Calculated properties

As2 Hf1 Ni2 (space group I4/mmm, no. 139)
functional: DFT-LDA
volume: 14.3 Å³ per atom

Cu2 Ni1 Sn4 (space group R-3m, no. 166), under biaxial strain of -1.5% in the (0001) plane
functional: GGA-PBEsol
calculated band gap: 0.00 eV

N2 Np1 (space group Fm-3m, no. 225)
functional: PBEsol+SOC
remark: doubtful
density of states within about 0.2 eV of the Fermi level: 1.082 states/eV per atom
largest spin moment on one atom: 0.052 μB
largest orbital moment on one atom, in size: 0.052 μB

C6H22Br4N2Sn (space group P-1), at 4 GPa
functional: r²SCAN+D3(BJ)
remark: without LO-TO splitting
highest zone-center phonon: 3238 cm⁻¹

Cu3 Ir1 Sc4 (space group I4/mmm, no. 139), I4/mmm site ordering, fraction of unlike pairs = 42%
functional: HSE
density of states within about 0.4 eV of the Fermi level: 0.510 states/eV per atom

Ag1 O2 Tl1 (space group R-3m, no. 166)
functional: r²SCAN
bulk modulus: 105 GPa

Hg1 Mn2 S2 Te1 (space group Imm2, no. 44)
functional: r²SCAN
remark: not the ground state; doubtful: it includes the strain energy of another functional's geometry
formation energy: -0.65 eV per atom

Cd1 Cl6 Cs1 Y1 (space group P312, no. 149)
functional: MACE-MPA-0 (machine-learned potential)
bulk modulus: 9 GPa

In1 P1 S2 Se2 (space group P1, no. 1)
functional: rev-vdW-DF2
lowest optical phonon at the zone centre (negative if imaginary): 63.86 cm⁻¹

Hf4 Mo1 (space group Fmmm, no. 69)
functional: PET-OMAD-S (machine-learned potential)
energy relative to the R-3m structure: 75.80 meV/atom

Ag2 Co1 Si1 Te4 (space group I-42m, no. 121)
functional: MACE-MPA-0 (machine-learned potential)
bulk modulus: 41 GPa

As1 P3 Pd2 Sr1 (space group Imm2, no. 44)
functional: PBEsol+DMFT
calculated band gap: 0.00 eV